DFT results

Calculations on an O atom (bonded to 1 In, 2 Ga and 1 Zn; 2.96 Å from the defect) at interstitial H (charge -1; as a hydroxyl; nearest metals Ga at 2.3 Å, Ga at 2.4 Å, Ga at 3.0 Å, Ga at 3.0 Å and Ga at 3.1 Å) in a-InGaZnO₄ (low density, 5.53 g/cc) with r2SCAN (remark: not checked against measurements; a learned potential made the glass; metals trap two of the electrons, and in HSE06 such forms are almost never as stable as charge +1; includes a lasting rearrangement of the glass; without the cell's charged background, about 0.2 eV higher per unit of positive charge; with the core hole its sign may differ) yield an O 1s binding energy shift in the initial-state approximation, relative to the O mean in the pristine film of 1.30 eV and an O 1s binding energy shift in the initial-state approximation, relative to the same atom without the defect of 0.44 eV.